Compound; Symmetry; System; Theory; Remark; Result; measured
alpha-cristobalite germania; -; -1% uniaxial strain parallel to [100]; SCAN+rVV10; -; computed E_g (direct) 4.058 eV; unstrained GeO2 (rutile, P42/mnm): band gap = 4.6 eV
Ag₄Sn; C2/m; -; r2SCAN; -; compression modulus 92 GPa; -
Pb₂In₂S₃Po₂; P3̄m1; -; rev-vdW-DF2; -; mean atomic volume 28.3 A^3/atom; -
helium; Fm3̄m; -; HSE06+D3; doubtful: two programs disagree under rVV10; electron effective mass 1.13 m_0; -
Ta2TiWCo8; P-4m2; at 8 GPa; PBEsol; -; magnetization M 0.11 μB/atom; -
WSb₂; I4/mcm; -; r2SCAN; -; electronic density of states near the Fermi level (within about 0.2 eV) 0.622 states/eV per atom; -
ScCu₄As₂; P4₂/mnm; same cell size and shape as ScCu₄P₂; r2SCAN; -; "mean nearest-neighbour (NN) spacing 2.387 angstrom; mean As-site bond distance (CN = 6) 2.359 angstrom"; -
RhAu₃Cu₄; I4/mmm; -; PBEsol+DMFT; -; "highest long-lived on-site d-electron moment in the paramagnetic (PM) phase 0.097 μB; maximum equal-time d-shell moment 1.117 μB; quasiparticle mass renormalisation 1.107"; -